First-principles data

formula  space group  case  method  remark  result
intermetallic Pd2Cu2Zn  I4/mmm  on the lattice of Pd2Au2Zn  DFT-r2SCAN  -  softest optical mode frequency at q = 0 (negative if unstable) 60.45 cm⁻¹
ordered Sn0.25Si0.75  Pmmn  -  DFT-PBEsol  without LO-TO splitting  highest phonon wavenumber at q = 0 (without LO–TO splitting) 491 cm⁻¹
intermetallic MgYAuGa  F-43m  +1% uniaxial strain along [110]  DFT-r2SCAN  without LO-TO splitting  highest phonon wavenumber at q = 0 (without LO–TO splitting) 213 cm⁻¹
Rb2Cd2H4ClF  I4/mmm  -  DFT-r2SCAN  -  density 4.232 g cm⁻³; average nearest-neighbor distance 2.355 Å; a 5.885 Å; c lattice constant 10.29 Å; average Cd-site bond length (5 nearest neighbors) 2.154 Å